First-principles data

Formula; Space group; System; Theory; Result
NiHg2; I4/mmm; -; r2SCAN; formation energy per atom 0.23 eV per atom
CaAlCrO4; P21/m; (010) surface; r2SCAN; ionization potential 3.92 eV
PbSi23; P3m1; -; r2SCAN; formation energy per atom 0.06 eV per atom
AlHg7Cu16LaSi7Te32; P-42m; -; HSEsol; V/N 27.9 Å3/atom